NiPt₃O₄ (space group No. 69) was studied in r2SCAN+U, where its magnetic moment equals 0.00 μB per atom.